{"compound": "reaction NiCl2* → NiCl* + Cl* on Si-terminated NiSi2(111) precovered with 8.7 Cl per nm²", "system": "1.15 nm² cell", "method": "optB88-vdW//rev-vdW-DF2", "remark": "the same calculation in rev-vdW-DF2 missed its lab check on clean surfaces' barriers; the surface itself rearranges; the layer rearranges into a higher form than its reference, and a lower one may exist; the saddle has no imaginary mode on a rigid slab", "reverse activation barrier from the separately adsorbed products [eV]": 1.03}
{"compound": "dissociation of SiCl4* into SiCl3* and Cl* on the Si-terminated (112) surface of tetragonal WSi2 precovered with 4.8 Cl atoms/nm²", "system": "1.24 nm² cell", "method": "optB88-vdW//rev-vdW-DF2", "remark": "the same calculation in rev-vdW-DF2 missed its lab check on clean surfaces' barriers; the surface itself rearranges; the layer rearranges into a higher form than its reference, and a lower one may exist; the barrier may be too high, as the path starts above the reactants' lowest state", "reverse activation barrier from the separately adsorbed products [eV]": 1.88}
{"compound": "dissociation of adsorbed HI into adsorbed H and I on Mo(110) with 10.7 preadsorbed F atoms per nm²", "system": "1.12 nm² cell", "method": "r2SCAN+rVV10//rev-vdW-DF2", "remark": "the same calculation in rev-vdW-DF2 missed its lab check on clean surfaces' barriers; the layer rearranges into a higher form than its reference, and a lower one may exist; the layer has a lower arrangement that the search missed; the saddle is mainly another motion than the bond's breaking", "reverse activation barrier from the separately adsorbed products [eV]": 2.43}
{"compound": "N(CH3)2* dissociation into CH3NCH2* and H* on Si-terminated NbSi2(10-12) with 5.9 preadsorbed N atoms per nm²", "system": "1.53 nm² cell", "method": "rev-vdW-DF2", "remark": "this method missed its lab check on clean surfaces' barriers; the surface itself rearranges; the layer rearranges into a lower form than its reference; the layer has a lower arrangement that the search missed; the barrier may be too low, as DFT didn't follow the whole path", "reverse activation barrier from the separately adsorbed products [eV]": 1.26}
{"compound": "cleavage of SiH2I2* into SiHI2* + H* on a δ-Ni2Si(100) slab (cell axes b < a < c) terminated by Ni and pre-covered by 5.7 I per nm²", "system": "1.05 nm² cell", "method": "RPBE//rev-vdW-DF2", "reverse activation barrier from the separately adsorbed products [eV]": 0.46, "ETS − E(gas-phase reactant) [eV]": 1.12, "ETS(covered) − ETS(clean), both relative to the gas phase [eV]": 2.54}
{"compound": "reaction AlH(CH3)2* → Al(CH3)2* + H* on Al-terminated γ-TiAl(110) precovered with 17.5 F per nm²", "system": "1.37 nm² cell", "method": "optB88-vdW//rev-vdW-DF2", "remark": "the same calculation in rev-vdW-DF2 missed its lab check on clean surfaces' barriers; the surface itself rearranges; the layer has a lower arrangement that the search missed; the barrier may be too high, as the path starts above the reactants' lowest state; the layer rearranges into a higher form than its reference, and a lower one may exist; the search may have missed a lower arrangement of the layer; may include a further rebuilding of the surface", "reverse activation barrier from the separately adsorbed products [eV]": 1.88}
{"compound": "the reaction CH3C(C)NCCHN* → CH3C(C)NC* + HCN* on Al/Co-terminated CoAl(110) precovered with 14.3 Al per nm²", "system": "0.91 nm² cell", "method": "r2SCAN+rVV10//rev-vdW-DF2", "remark": "the same calculation in rev-vdW-DF2 missed its lab check on clean surfaces' barriers; the barrier may be too high, as the path starts above the reactants' lowest state; the surface itself rearranges; the barrier may be too low, as DFT didn't follow the whole path; the slab's lower magnetic state isn't used", "reverse activation barrier from the separately adsorbed products [eV]": 0.77, "ETS(covered) − ETS(clean), both relative to the gas phase [eV]": 0.82}
{"compound": "reaction SiH2Cl2* → SiHCl2* + H* on Si-terminated PtSi(011) (axes b < a < c) precovered with 17.7 Pt per nm²", "system": "1.58 nm² cell", "method": "RPBE//rev-vdW-DF2", "remark": "an adsorbed state may be short-lived", "reverse activation barrier from the separately adsorbed products [eV]": 1.28}
{"compound": "reaction Cu(dmap)2* → Cu(dmap)* + dmap* on Al-terminated θ-CuAl2(001) precovered with 10.9 O per nm²", "system": "1.83 nm² cell, dmap: 1-dimethylamino-2-propoxide", "method": "r2SCAN+rVV10//rev-vdW-DF2", "remark": "the same calculation in rev-vdW-DF2 missed its lab check on clean surfaces' barriers; the surface itself rearranges; the layer rearranges into a lower form than its reference; the layer has a lower arrangement that the search missed; the layer rearranges into a higher form than its reference, and a lower one may exist", "reverse activation barrier from the separately adsorbed products [eV]": 3.16}
{"compound": "dissociation of SiH2I2* into SiH2I* and I* on the Si-terminated (112) surface of tetragonal MoSi2 precovered with 5.6 I atoms/nm²", "system": "1.24 nm² cell", "method": "rev-vdW-DF2", "remark": "this method missed its lab check on clean surfaces' barriers; the surface itself rearranges; the layer rearranges into a higher form than its reference, and a lower one may exist; an adsorbed state may be short-lived; the barrier may be far too high, as the path may not begin at the reactant's lowest pose; the search may have missed a lower arrangement of the layer", "reverse activation barrier from the separately adsorbed products [eV]": 0.82}
{"compound": "the reaction NH* → H* + N* on Rh(211) precovered with 9.4 NH per nm²", "system": "1.07 nm² cell", "method": "RPBE//rev-vdW-DF2", "remark": "the layer rearranges into a higher form than its reference, and a lower one may exist", "reverse activation barrier from the separately adsorbed products [eV]": 0.66}
{"compound": "elementary step N2H4* + Cl* ⟶ NH2NH* + HCl* on Cl-precovered Ir(111) at 7.8 Cl per nm²", "system": "1.03 nm² cell", "method": "optB88-vdW//rev-vdW-DF2", "remark": "the same calculation in rev-vdW-DF2 missed its lab check on clean surfaces' barriers; the barrier may be too high, as the path starts above the reactants' lowest state; the layer rearranges into a higher form than its reference, and a lower one may exist; the search may have missed a lower arrangement of the layer", "reverse activation barrier from the separately adsorbed products [eV]": 0.29}
{"compound": "the reaction SiHI2* → SiI2* + H* on Si-terminated Mo3Si(110) precovered with 5.9 O per nm²", "system": "1.35 nm² cell", "method": "r2SCAN+rVV10//rev-vdW-DF2", "remark": "the same calculation in rev-vdW-DF2 missed its lab check on clean surfaces' barriers; the layer rearranges into a higher form than its reference, and a lower one may exist; an adsorbed state may be short-lived", "reverse activation barrier from the separately adsorbed products [eV]": 0.35}
{"compound": "dissociation of adsorbed CH3CH2I into adsorbed CH2CH2I and H on I-precovered Ru(0001) (4.9 I atoms per nm²)", "system": "1.02 nm² cell", "method": "optB88-vdW//rev-vdW-DF2", "remark": "the same calculation in rev-vdW-DF2 missed its lab check on clean surfaces' barriers; an adsorbed state may be short-lived", "reverse activation barrier from the separately adsorbed products [eV]": 0.59}
{"compound": "reaction SiH3Cl* → SiH2Cl* + H* on Si-terminated CoSi2(111) precovered with 2.7 Me-amd per nm²", "system": "1.49 nm² cell, Me-amd: N,N'-dimethylacetamidinate", "method": "rev-vdW-DF2", "remark": "this method missed its lab check on clean surfaces' barriers; the layer rearranges into a lower form than its reference; the layer has a lower arrangement that the search missed; DFT didn't follow the whole path", "reverse activation barrier from the separately adsorbed products [eV]": 1.48}
{"compound": "Si3H8(ads) → SiH3SiH2SiH2(ads) + H(ads) on iPr-dad-precovered (0.6 nm⁻²) Co/Si-terminated CoSi(100)", "system": "1.56 nm² cell, iPr-dad: 1,4-diisopropyl-1,4-diazabutadiene", "method": "optB88-vdW//rev-vdW-DF2", "remark": "the same calculation in rev-vdW-DF2 missed its lab check on clean surfaces' barriers; an adsorbed state may be short-lived", "reverse activation barrier from the separately adsorbed products [eV]": 0.63}
{"compound": "SiH2I2* dissociation into SiH2I* and I* on Si-terminated TaSi2(10-12) with 7.9 preadsorbed Br atoms per nm²", "system": "1.53 nm² cell", "method": "r2SCAN+rVV10//rev-vdW-DF2", "remark": "the same calculation in rev-vdW-DF2 missed its lab check on clean surfaces' barriers; the surface itself rearranges; the layer rearranges into a higher form than its reference, and a lower one may exist; an adsorbed state may be short-lived; the layer has a lower arrangement that the search missed; may include a further rebuilding of the surface; only an estimate, as no saddle converged", "reverse activation barrier from the separately adsorbed products [eV]": 2.17}
{"compound": "cleavage of adsorbed SiH2I2 to adsorbed SiH2I plus adsorbed I on Ru/Si-terminated CsCl-type RuSi(110) precovered to 6.2 CO per nm²", "system": "0.97 nm² cell", "method": "rev-vdW-DF2", "remark": "this method missed its lab check on clean surfaces' barriers; the saddle has no imaginary mode on a rigid slab", "reverse activation barrier from the separately adsorbed products [eV]": 2.23, "ETS − E(gas-phase reactant) [eV]": 0.17}
{"compound": "Si₂Cl₆* → SiCl₂SiCl₃* + Cl* on Si-terminated C54-TiSi₂(111) (8.8 preadsorbed Si/nm²)", "system": "surface cell area 1.36 nm²", "method": "RPBE//rev-vdW-DF2", "remark": "DFT didn't follow the whole path", "reverse activation barrier from the separately adsorbed products [eV]": 1.38, "ETS − E(gas-phase reactant) [eV]": 1.32, "ETS(covered) − ETS(clean), both relative to the gas phase [eV]": 0.05}